First-principles data

MnPtNi$_{2}$ in R$\bar{3}$m
functional: PET-OMat-S (machine-learned potential)
remark: not the ground state; without LO-TO splitting
maximum zone-center phonon frequency (no LO-TO splitting): 284 1/cm

Cs$_{2}$SnCdI$_{6}$ in P4/m
functional: GGA-PBEsol
computed smallest direct gap: 1.448 eV

ordered WSnSe$_{1.5}$Te$_{2.5}$ in P3m1
functional: PET-OMat-S (machine-learned potential)
remark: doubtful: it includes the strain energy of another functional's geometry
enthalpy of formation: -0.06 eV atom⁻¹

ordered Sn$_{0.5}$Si$_{0.5}$O$_{2}$ in C2
functional: GGA-PBE
volume: 18.4 Å³ per atom